Relaxed structures from a DFT study of the aqueous cleavage of the Si-N bond of Si(NH2)3-NH2 (a cluster model of silicon nitride) by H3PO4; no further explicit waters

They can include metastable forms and fragments. Learned potentials proposed many of the starting structures.

The reactants' complex (11 H, 4 N, 4 O, 1 P and 1 Si atoms, singlet), relaxed in B3LYP-D4 in a continuum of water:
21
pbc="F F F"
N 1.7 -0.013 2.355
Si 0.695 -0.052 1.003
N 1.044 -1.315 -0.111
N -0.985 0.005 1.364
N 0.901 1.431 -0.054
O -0.799 -1.414 -2.215
P -1.685 -0.072 -2.259
O -0.759 1.121 -2.159
O -2.584 -0.14 -0.926
O -2.602 -0.166 -3.432
H 2.693 -0.236 2.302
H 1.474 0.529 3.186
H 0.99 -2.264 0.268
H 1.932 -1.234 -0.614
H -1.344 -0.789 1.9
H -1.312 0.859 1.825
H 0.264 1.368 -0.911
H 0.67 2.304 0.438
H -0.118 -1.404 -1.479
H 1.865 1.545 -0.394
H -2.04 -0.065 -0.088

The products' complex (11 H, 4 N, 4 O, 1 P and 1 Si atoms, singlet), relaxed in B3LYP-D4 in a continuum of water:
21
pbc="F F F"
N 2.235 0.696 -1.228
Si 0.776 0.295 -0.437
N 0.058 1.196 0.871
N -0.279 1.284 -1.753
N -2.058 -0.593 1.714
O -0.35 -2.655 1.142
P 0.634 -2.151 0.111
O 1.533 -0.949 0.663
O -0.113 -1.116 -0.908
O 1.417 -3.198 -0.619
H 2.333 1.451 -1.9
H 3.129 0.381 -0.865
H -0.248 2.153 0.694
H 0.574 1.173 1.75
H -0.047 2.282 -1.808
H -1.283 1.226 -1.553
H -2.895 -0.595 1.122
H -2.339 -0.496 2.695
H -1.506 -1.483 1.569
H -1.419 0.198 1.435
H -0.15 0.9 -2.694

An intermediate (11 H, 4 N, 4 O, 1 P and 1 Si atoms, singlet), relaxed in B3LYP-D4 in a continuum of water:
21
pbc="F F F"
N 1.32 -1.579 -0.408
Si 0.561 0.18 0.059
N -0.245 1.888 0.568
N 2.053 0.646 0.734
N -0.041 0.345 -1.562
O -2.645 -1.888 1.709
P -2.135 -0.819 0.802
O -0.558 -0.627 1.044
O -2.189 -1.397 -0.711
O -2.785 0.539 0.836
H 2.107 -1.538 -1.065
H 0.615 -2.192 -0.831
H -0.013 2.146 1.532
H 0.018 2.683 -0.023
H 2.891 0.071 0.722
H 2.225 1.556 1.15
H -0.347 1.257 -1.899
H 0.414 -0.155 -2.324
H -1.274 1.784 0.543
H 1.659 -2.072 0.424
H -1.633 -0.827 -1.3

An intermediate (11 H, 4 N, 4 O, 1 P and 1 Si atoms, singlet), relaxed in B3LYP-D4 in a continuum of water:
21
pbc="F F F"
N 1.929 0.014 1.164
Si 0.498 0.059 0.271
N 0.448 -1.874 0.132
N -1.193 0.036 1.045
N 0.452 2.013 0.419
O -1.132 -1.714 -2.19
P -1.075 -0.19 -2.238
O 0.29 0.201 -1.36
O -2.214 0.457 -1.439
O -0.84 0.406 -3.605
H 2.421 -0.844 1.396
H 2.412 0.836 1.515
H 0.217 -2.391 0.987
H 1.351 -2.237 -0.191
H -1.479 -0.853 1.471
H -1.361 0.762 1.75
H -0.381 2.412 -0.029
H 0.484 2.385 1.376
H -0.237 -2.119 -0.616
H 1.253 2.422 -0.077
H -1.843 0.219 0.219
